{"formula": "a free-standing (111) film of 5 cation layers cut from cubic (fluorite, Fm-3m) CeO2", "case": "with 3 H2O taken up on each face per 51 Å² cell", "xc": "r2SCAN on r2SCAN+rVV10 geometries", "remark": "the same calculation in r2SCAN+rVV10 missed its lab check", "surface energy (mean of both faces, relative to the crystal and free H2O at 0 K) [J/m²]": 0.20, "energy change from the bare film (per H2O taken up, negative if favorable) [eV]": -0.683}
{"formula": "freestanding 10-cation-layer (010) slab cleaved from bulk C2/m β-Ga2O3", "case": "planes indexed using lattice constants 12.2, 3.0, 5.8 Å, surface oxygen replaced by NH, 3 on each face of the 69 Å² cell", "xc": "r2SCAN+rVV10", "remark": "not checked against measurements", "surface energy (mean of both faces, relative to the crystal and free NH3 and H2O at 0 K) [J/m²]": 2.10, "energy relative to the bulk β (C2/m) phase and free NH3 and H2O at 0 K [meV per cation]": 452.3, "energy change from the bare film (per O replaced by NH, taking up NH3 and giving off H2O, negative if favorable) [eV]": 0.454}
{"formula": "(331) CoSi2 surface", "case": "CaF₂ structure, non-reconstructed, cut off-axis from (111), complete Si–Co–Si sandwich atop each terrace, step-edge termination with the third lowest PBEsol energy midway between the Si-rich and Co-rich limits, fewest neighbors on Co (4), 1 fewer Si per edge repeat than bulk and terraces account for", "xc": "r2SCAN+rVV10 on rescaled PBEsol geometries", "remark": "not checked against measurements; run without spin, though a magnetic state lies lower", "surface energy (chemical potentials midway between the pure elements' limits) [J/m²]": 2.67}
{"formula": "slab model of the orthorhombic Pca21 HfO2 (100) surface (free-standing, 6 cation layers)", "case": "bulk P along [001], NH-substituted surfaces (1 O replaced per 25 Å² on each)", "xc": "LDA on r2SCAN+rVV10 geometries", "remark": "not checked against measurements", "surface energy (mean of both faces, relative to the crystal and free NH3 and H2O at 0 K) [J/m²]": 2.50, "energy relative to the bulk monoclinic (P21/c) phase and free NH3 and H2O at 0 K [meV per cation]": 704.7, "energy of the crystal that it was cut from relative to the bulk monoclinic (P21/c) phase [meV per cation]": 48.6, "energy change from the bare film (per O replaced by NH, taking up NH3 and giving off H2O, negative if favorable) [eV]": 0.922}
{"formula": "vacuum-separated ZrO2 (100) slab containing 6 cation layers and constructed from the monoclinic structure (space group P21/c)", "case": "surface excess of 1 O per 28 Å² on each side, as peroxo species", "xc": "PBEsol on r2SCAN+rVV10 geometries", "remark": "not checked against measurements", "surface energy (mean of both faces, relative to the crystal and free O2 at 0 K) [J/m²]": 1.75, "energy relative to the bulk monoclinic (P21/c) phase and free O2 at 0 K [meV per cation]": 504.3, "energy change from the bare film (per O added as a peroxide, taking up O2, negative if favorable) [eV]": 0.265, "magnitude of the difference between its faces' vacuum levels [eV]": 0.00}
{"formula": "free-standing (10-10) film of 3 cation layers cut from hexagonal (P-3m1) La2O3", "case": "indices in the a, b, c = 3.9, 3.9, 6.1 Å setting, adsorbate-free", "xc": "PBEsol on r2SCAN+rVV10 geometries", "remark": "not checked against measurements", "surface energy (mean of both faces) [J/m²]": 1.40, "energy relative to the bulk hexagonal (P-3m1) phase [meV per cation]": 696.7, "magnitude of the difference between its faces' vacuum levels [eV]": 0.01}
{"formula": "a free-standing (-111) film of 2 cation layers cut from monoclinic (P21/c) Hf0.5Zr0.5O2", "case": "Hf and Zr in alternate planes, with 4 × (O replaced by 2 F) on each face per 44 Å² cell", "xc": "LDA on r2SCAN+rVV10 geometries", "remark": "not checked against measurements; it may have no barrier to the lower form; only metastable", "surface energy (mean of both faces, relative to the crystal and free HF and H2O at 0 K) [J/m²]": -1.06, "energy relative to the bulk monoclinic (P21/c) phase and free HF and H2O at 0 K [meV per cation]": -730.3, "energy change from the bare film (per O replaced by 2 F, taking up HF and giving off H2O, negative if favorable) [eV]": -1.631, "magnitude of the difference between its faces' vacuum levels [eV]": 0.48}
{"formula": "AlRu", "sg": "Pm-3m", "case": "(6 5 -1) free surface, miscut from (110), without reconstruction", "xc": "RPBE on rescaled PBEsol geometries", "remark": "not checked against measurements", "surface energy [J/m²]": 2.20}
{"formula": "(001) Al3Zr surface", "sg": "I4/mmm", "case": "outer planes as cut: Al/Zr/Al2/Zr at depths of 0.0/0.1/2.2/4.2 Å, axes: 4.0 × 4.0 × 17.3 Å", "xc": "optB88-vdW//rev-vdW-DF2", "remark": "not checked against measurements", "surface energy (at mid-range chemical potentials) [J/m²]": 1.77}
{"formula": "suspended 6-cation-layer-thick TiO2 membrane cut parallel to the (001) plane of anatase (I41/amd)", "case": "2×2 supercell, 3 HF adsorbed on each surface per 57 Å² cell", "xc": "r2SCAN+rVV10", "remark": "not checked against measurements", "surface energy (mean of both faces, relative to the crystal and free HF at 0 K) [J/m²]": -0.22, "energy change from the bare film (per HF taken up, negative if favorable) [eV]": -1.870}
{"formula": "free-standing Al2O3(001) (θ parent phase, C2/m, thickness of 5 cation layers)", "case": "indices in the a, b, c = 11.8, 2.9, 5.6 Å setting, adsorbate-free", "xc": "one-shot HSE06 on r2SCAN+rVV10 orbitals and geometries", "remark": "not checked against measurements", "surface energy (mean of both faces) [J/m²]": 1.98, "energy relative to the bulk α (corundum, R-3c) phase [meV per cation]": 466.4, "energy of the crystal that it was cut from relative to the bulk α (corundum, R-3c) phase [meV per cation]": 45.1}
{"formula": "(30-32) Ru surface", "sg": "P6_3/mmc", "case": "unreconstructed stepped surface, (10-11) terraces with closely spaced top two planes, PBEsol minimum-energy edge termination with 8-fold coordinated Ru as its least coordinated atom", "xc": "LDA on rescaled PBEsol geometries", "remark": "not checked against measurements", "surface energy [J/m²]": 3.62}
{"formula": "freestanding (001)-oriented rutile SnO2 (P42/mnm) film 3 cation layers thick", "case": "bare surfaces", "xc": "PBEsol on r2SCAN+rVV10 geometries", "remark": "not checked against measurements", "surface energy (mean of both faces) [J/m²]": 2.14, "energy relative to the bulk rutile (P42/mnm) phase [meV per cation]": 2007.6, "magnitude of the difference between its faces' vacuum levels [eV]": 0.00}
{"formula": "(331) Ir surface", "sg": "Fm-3m", "case": "miscut from (111), without reconstruction", "xc": "DFT (PBEsol)", "remark": "not checked against measurements", "surface energy [J/m²]": 3.16}
{"formula": "unsupported (100) nanosheet of 8 cation layers taken from cubic rock-salt MgO (Fm-3m)", "case": "2 by 2 cell, top and bottom faces each with 1 × (peroxidic O added) per 35 Å² cell", "xc": "LDA on r2SCAN+rVV10 geometries", "remark": "not checked against measurements", "surface energy (mean of both faces, relative to the crystal and free O2 at 0 K) [J/m²]": 1.42, "energy relative to the bulk rock salt (Fm-3m) phase and free O2 at 0 K [meV per cation]": 193.9, "energy change from the bare film (per O added as a peroxide, taking up O2, negative if favorable) [eV]": 0.490, "magnitude of the difference between its faces' vacuum levels [eV]": 0.00}
{"formula": "(11-20)-cut slab of B4 (wurtzite, P63mc) AlN with 3 cationic layers and vacuum on both sides", "case": "bare surfaces", "xc": "r2SCAN+rVV10", "remark": "not checked against measurements", "surface energy (mean of both faces) [J/m²]": 2.81, "energy relative to the bulk wurtzite (P63mc) phase [meV per cation]": 1560.5, "magnitude of the difference between its faces' vacuum levels [eV]": 0.00}
{"formula": "(110) TaAl3 surface", "sg": "I4/mmm", "case": "outer planes as cut: Al2/AlTa/Al2/AlTa at depths of 0.0/1.4/2.7/4.1 Å, axes: 3.8 × 3.8 × 8.6 Å", "xc": "RPBE//rev-vdW-DF2", "remark": "not checked against measurements", "surface energy (at mid-range chemical potentials) [J/m²]": 1.13}
{"formula": "VSi2", "sg": "P6222", "case": "(10-10) surface, outer planes as cut: V2/Si/Si2/V at depths of 0.0/0.7/1.3/2.0 Å", "xc": "RPBE//rev-vdW-DF2", "remark": "not checked against measurements", "surface energy (at mid-range chemical potentials) [J/m²]": 2.90}
{"formula": "(10-10) TaSi2 surface", "sg": "P6_422", "case": "outer planes as cut: Si/Ta2/Si/Si2 at depths of 0.0/0.8/1.5/2.2 Å", "xc": "RPBE//rev-vdW-DF2", "remark": "not checked against measurements", "surface energy (at mid-range chemical potentials) [J/m²]": 2.40}
{"formula": "NiAl", "sg": "Pm-3m", "case": "(320) surface, unreconstructed, vicinal to (110), second lowest-energy edge termination in PBEsol at midway chemical potentials, whose least coordinated atom is Ni with 8 neighbours, with 0.5 fewer Al atoms per period than the crystal and its terraces would have", "xc": "LDA on rescaled PBEsol geometries", "remark": "not checked against measurements", "surface energy (chemical potentials midway between the pure elements' limits) [J/m²]": 2.40}
{"formula": "(211) Al3V surface", "sg": "I4/mmm", "case": "outer planes as cut: Al/V/Al/Al at depths of 0.0/0.4/0.8/1.2 Å, axes: 3.8 × 3.8 × 8.3 Å", "xc": "optB88-vdW//rev-vdW-DF2", "remark": "not checked against measurements", "surface energy (at mid-range chemical potentials) [J/m²]": 2.06}
{"formula": "(001) Ni2Si surface", "sg": "Pnma", "case": "outer planes as cut: Si/Ni/Ni/Si at depths of 0.0/0.4/1.2/1.6 Å, axes: 5.0 × 3.7 × 7.0 Å", "xc": "optB88-vdW//rev-vdW-DF2", "remark": "not checked against measurements", "surface energy (at mid-range chemical potentials) [J/m²]": 1.98}
{"formula": "WSi2", "sg": "I4/mmm", "case": "(103) surface, axes: 3.2 × 3.2 × 7.9 Å", "xc": "RPBE//rev-vdW-DF2", "remark": "not checked against measurements", "surface energy [J/m²]": 2.20}
{"formula": "(100) IrSi surface", "sg": "Pnma", "case": "outer planes as cut: Ir2/Si/Si/Ir2 at depths of 0.0/1.0/1.8/2.8 Å, axes: 5.6 × 3.3 × 6.3 Å", "xc": "RPBE//rev-vdW-DF2", "remark": "not checked against measurements", "surface energy (at mid-range chemical potentials) [J/m²]": 2.70}